First-principles data

An O atom (bonded to 1 In and 3 Zn; 3.99 Å from the defect) at an O vacancy holding one H (charge -1; as H on metal; the missing O was bonded to 1 In and 3 Zn; nearest metals In at 1.6 Å, In at 1.8 Å, Zn at 2.0 Å, Zn at 3.6 Å and In at 3.9 Å) in amorphous InGaZnO4 generated with a cooling rate of 270 K/ps was studied in r2SCAN meta-GGA (remark: not checked against measurements; a learned potential made the glass; metals trap two of the electrons, and in HSE06 such forms are almost never as stable as charge +1; includes a lasting rearrangement of the glass; without the cell's charged background, about 0.2 eV higher per unit of positive charge; with the core hole its sign may differ), where its O 1s binding energy shift in the initial-state approximation, relative to the O mean in the pristine film equals -0.14 eV and its O 1s binding energy shift without final-state effects, relative to the same atom in the absence of the defect equals 0.18 eV.